Simulation summary

r2SCAN with a full core hole predicts that an O atom (neighbours Zn at 1.90 Å (which has 4 O), Zn at 1.95 Å (4 O), In at 2.09 Å (5 O), Zn at 2.09 Å (5 O); 3.29 Å from the defect) at an O vacancy (charge 0; the missing O was bonded to 1 In, 1 Ga and 1 Zn; nearest metals Ga at 1.6 Å, In at 2.4 Å, Zn at 2.5 Å, Zn at 2.8 Å and In at 3.0 Å) in amorphous InGaZnO4 generated with a cooling rate of 270 K/ps (spectrum broadened by 1 eV, photon energies calibrated using the experimental ZnO peak) (remark: not checked against measurements; a learned potential made the glass; it may ionize in a larger cell) has a peak absorption cross section at the oxygen K edge (1st peak out of 4) of 0.79 Mb, an O K-edge XAS intensity at the top of peak 2 of 4 (as a cross section) of 0.73 Mb, an O K-edge XANES peak cross-section (peak 3 of 4) of 0.95 Mb and an O K-edge NEXAFS peak height (absolute cross section, 4th of 4 peaks) of 0.51 Mb.

r2SCAN with a full core hole gives an O atom (of a hydroxyl; neighbours In at 2.09 Å (which has 5 O), In at 2.14 Å (6 O), In at 2.55 Å (6 O); H at 0.992 Å; 0.99 Å from the defect) at interstitial H (charge +1; as a hydroxyl; nearest metals In at 2.5 Å, In at 2.5 Å, In at 2.8 Å, In at 3.0 Å and In at 3.1 Å) in amorphous In-Ga-O with In:Ga = 2:1 (spectrum broadened by 1 eV, photon energies calibrated using the experimental ZnO peak) (remark: not checked against measurements; a learned potential made the glass) a peak absorption cross section at the oxygen K edge (1st peak out of 3) of 0.75 Mb, an O K-edge XAS intensity at the top of peak 2 of 3 (as a cross section) of 1.36 Mb and an O K-edge XANES peak cross-section (peak 3 of 3) of 1.11 Mb.